[WC] Y2ScTl9 intermetallic (space group P-3m1, trigonal): average DOS within approximately ±0.4 eV of the Fermi level = 0.513 states/eV per atom
[GGA-PBEsol] magnesium silicon arsenide (MgSiAs2), thin film exposing the (11-20) face, around 10 Å in thickness, indices relative to the ordered structure's axes, outermost As exchanged for Sb: mean nearest-neighbour distance = 2.400 Å, thickness d from the bottommost to the topmost atom = 9.722 Å, substituent–host NN distance in the slab = 2.456 Å
[PET-OMAD-S (machine-learned potential)] CsCd4As3 (cesium cadmium arsenide) (space group R-3m, rhombohedral), (11-20) face, d_slab = 6.7 Å: γ_surf = 0.41 J m-2
[BLYP] indium metal (In) (space group Fm-3m, cubic), (110) face, d_slab = 6.8 Å (remark: doubtful): average DOS within approximately ±0.2 eV of the Fermi level = 0.710 states/eV per atom
[MACE-MPA-0 (machine-learned potential)] IrCo2NiSi4 (iridium cobalt nickel silicide) (space group Pm, monoclinic), point defect Cu_Co (site 1 of 2), 1 of 8 replaced: energy of substitution = 1.24 eV
[LDA] CuFeI4 (space group P2/m): net magnetization = 0.75 μB/atom
[PET-OMat-S (machine-learned potential)] Ta4CuPt3Al8 intermetallic (space group Immm, orthorhombic) (remark: doubtful: the cell and its end members may not have kept one structure): alloy formation enthalpy from the I4/mmm parent compounds TaCuAl2 and TaPtAl2 = 4.977 meV/atom
[PET-OMAD-S (machine-learned potential)] HfTiN (space group Cmmm): bulk modulus = 194 GPa
[GGA-PBE] (11-20) NaLaOSe surface (space group R3m, rhombohedral), d_slab = 16.0 Å: γ_surf = 0.33 J m-2
[SevenNet-0 (machine-learned potential)] NaMnP (space group P4/nmm), (100) surface, 9.3 Å film: γ_surf = 0.82 J m-2
[optB86b-vdW] HfTiS3Se (space group P3m1, trigonal), neutral point defect V_Se, cell size N_atoms = 24 (remark: doubtful: the moment doesn't fit the electron count, so bands are partly filled on this k-mesh): total spin magnetic moment of the cell = 1.127 μ_B, max. atomic spin moment ms = 0.182 μ_B
[PET-OMat-S (machine-learned potential)] Ga6AsP3Sb2 (space group P1, triclinic): ΔEf = -0.28 eV/atom